Simulation summary

| formula | space group | system | theory | remark | result | expt. |
|---|---|---|---|---|---|---|
| WTi$_{2}$VC$_{4}$ | C2/m | - | PET-OMAD-S (machine-learned potential) | - | ΔE$_{f}$ -0.6 eV per atom | - |
| Ga$_{6}$Al$_{2}$NP$_{7}$ | R3m | point defect $\mathrm{Se_{P}}$ (site 3 of 7), 1 in 21 | r2SCAN | - | lattice constant a 3.805 Å; c lattice constant 74.48 Å; ⟨d$_{NN}$⟩ (dopant site, 4-fold coordination) 2.515 Å; per-atom volume change ΔV/V$_{0}$ 1.265 % | - |
| MgSnFeF$_{6}$ | C2 | neutral point defect $\mathrm{V_{F}}$ (site 1 of 3), 27-atom cell | HSE03 | doubtful | calculated widest DOS gap near the Fermi level E$_{F}$ 1.764 eV | - |
| hexagonal boron nitride | - | - | HSEsol | - | calculated band gap 5.4 eV | band gap = 6.0 eV (hexagonal (α-BN), approximate) |
| AlIn$_{3}$AsSb$_{3}$ | Cm | - | r2SCAN | - | bulk modulus 50 GPa | - |
| PuTe | Fm-3m | (110) surface, 4.3 Å film | LDA | - | magnetic moment 3.0 μ_B/atom | - |
| B2 PdAl | - | point defect $\mathrm{Ni_{Pd}}$, 1 in 16 | r2SCAN | - | DOS near E$_{F}$ (about ±0.4 eV) 0.327 states/eV per atom | - |
| D0c Pt$_{3}$Al | - | point defect $\mathrm{W_{Pt}}$ (site 1 of 2), 16.7% W | HISS | - | DOS near E$_{F}$ (about ±0.4 eV) 0.521 states/eV per atom | - |
| TiCoSi | P31m | - | r²SCAN+SOC | - | DOS near E$_{F}$ (about ±0.4 eV) 0.627 states/eV per atom | - |
| Ir2CuAl4 | R-3m | - | HSE06 | doubtful: it includes the strain energy of another functional's geometry | ΔE$_{f}$ -0.8 eV per atom | - |
| PdNi3GeSi3 | R3 | Zn substituting for Pd, 1 in 4 | r2SCAN | - | lattice constant a 6.424 Å; c lattice constant 8.336 Å; ⟨d$_{NN}$⟩ (dopant site, 13-fold coordination) 2.658 Å; per-atom volume change ΔV/V$_{0}$ 0.624 % | - |
| Sc$_{4}$AsS$_{3}$ (100) | I4/mmm | 10.4 Å film | r²SCAN+D3(BJ)-ATM | - | workfunction 3.0 eV | - |
| MgLa2MnO6 | R-3 | (11-20) surface, 5.5 Å film | SevenNet-l3i5 (machine-learned potential) | - | surface energy per unit area 0.9 J/m² | - |
| Mg2NbIn | P4/mmm | neutral In vacancy, 32-atom cell | vdW-DF2 | - | DOS near E$_{F}$ (about ±0.4 eV) 0.522 states/eV per atom | - |
| Sc3P2 | Pnma | (010) surface, 5.6 Å film | r²SCAN+D3(BJ)-ATM | - | surface energy per unit area 1.9 J/m² | - |
| anti-NiAs-type niobium nitride | - | point defect $\mathrm{Pd_{Nb}}$, 1 in 18 | HSE06 | - | substitution energy 4.2 eV | - |
| TiIr$_{2}$Al$_{8}$ | Immm | point defect $\mathrm{Au_{Ir}}$, 1 in 6 | PBEsol | - | DOS near E$_{F}$ (about ±0.4 eV) 0.261 states/eV per atom | - |
| Rb2RhF6 | P-3m1 | (11-20) surface, 5.9 Å film | HSE06 | - | calculated band gap 2.5 eV | - |
| Pt4Sn | Imma | (001) surface, 22.0 Å film | rMS-RPBEl | - | workfunction 4.9 eV | - |
| rocksalt lithium iodide (110) | - | 4.2 Å film | MS-PBEl | - | electron affinity χ 1.7 eV | LiI (Fm-3m): electron affinity = 1.4 eV |
| titanium trisulfide | P2$_{1}$/m | point defect $\mathrm{Re_{Ti}}$, 1 in 8 | r²SCAN+D3(BJ) | - | maximum spin magnetic moment on a single atom 0.188 μB | - |
| Mg$_{4}$Au$_{2}$Ag$_{3}$ | P-3m1 | neutral point defect $\mathrm{Mg_{Ag}}$ (8-fold site), 36-atom cell, from the pure elements | HSE06 | doubtful: it includes the strain energy of another functional's geometry | E$_{f}$ 0.3 eV | - |
| Ni$_{6}$SnSe$_{2}$ (100) | I4mm | 5.5 Å film | SevenNet-0 (machine-learned potential) | - | surface energy per unit area 0.9 J/m² | - |
| Zr5P2Se4 | C2/m | neutral Se vacancy (6-fold site), 33-atom cell | HSE06+D3(BJ) | - | DOS near E$_{F}$ (about ±0.4 eV) 0.359 states/eV per atom | - |